According to PBEsol+SOC, cubic LaYCuZn [F4̄3m] has a bulk modulus K of 63 GPa. At the hybrid DFT (HSE06) level, cubic Nb₆IrAl [Pm3̄] shows a bulk modulus K of 209 GPa. At the DFT-PBEsol level, orthorhombic HfAu₄Zn [Cmmm] shows a bulk modulus K of 161 GPa. At the PET-OMat-S (machine-learned potential) level, NaPSe2 [R-3m] shows a bulk modulus K of 41 GPa. At the PET-OMat-S (machine-learned potential) level, tetragonal ScZn₂Si [P4/mmm] shows a bulk modulus K of 84 GPa. According to DFT-PBEsol, orthorhombic K₂Li₄PSb [Pmm2] has a bulk modulus K of 20 GPa. According to PET-OMat-S (machine-learned potential), tetragonal Au₂ZnGeTe₄ [I4̄] has a bulk modulus K of 44 GPa. According to PET-OMat-S (machine-learned potential), tetragonal MgScNi [I4mm] has a bulk modulus K of 61 GPa. At the hybrid DFT (HSE06) level, hexagonal BaCd₂ [P6/mmm] (remark: doubtful: it relaxed to a cell whose proportions differ from the given one's by over 8%) shows a bulk modulus K of 23 GPa. According to PET-MAD-S 1.6 (machine-learned potential), monoclinic Sr₃Ca₅N₄F₄ [Cm] has a bulk modulus K of 64 GPa. According to PET-OMat-S (machine-learned potential), trigonal TiNbGeC [P3̄m1] has a bulk modulus K of 168 GPa. According to hybrid DFT (HSE06), orthorhombic La₂AlSi [Amm2] has a bulk modulus K of 58 GPa. At the SevenNet-0 (machine-learned potential) level, tetragonal Y₃RuZn₂ [P4/mmm] shows a bulk modulus K of 75 GPa. According to PET-OMAD-S+D3(BJ) (machine-learned potential), rhombohedral TiAsPS₆ [R3] has a bulk modulus K of 22 GPa. According to hybrid DFT (HSE06), orthorhombic Ba₂MgCdPt₄In₂ [C222] has a bulk modulus K of 75 GPa. According to SevenNet-l3i5 (machine-learned potential), trigonal ZnSnSeO₆ [P312] has a bulk modulus K of 122 GPa. According to DFT-PBEsol, BeZn2SSe2 [Imm2] has a bulk modulus K of 74 GPa. At the PET-OMAD-S (machine-learned potential) level, Ca4PbTeSe4 [I4/m] shows a bulk modulus K of 48 GPa. According to DFT-PBEsol, AlSc4Zr [P4/mmm] has a bulk modulus K of 69 GPa. At the DFT-PBEsol level, monoclinic K₂H₂Se [C2/c] shows a bulk modulus K of 18 GPa. According to DFT-PBEsol, tetragonal Nb₃IrRu₂ [P4/mmm] has a bulk modulus K of 255 GPa. At the MACE-MPA-0 (machine-learned potential) level, triclinic ZnInGaTe₃S [P1] shows a bulk modulus K of 32 GPa. According to PET-OMat-S (machine-learned potential), tetragonal LiTi₂As₃ [P4̄m2] has a bulk modulus K of 93 GPa. At the PET-OMAD-S (machine-learned potential) level, orthorhombic PbZnSe₂ [Pmn2₁] shows a bulk modulus K of 27 GPa.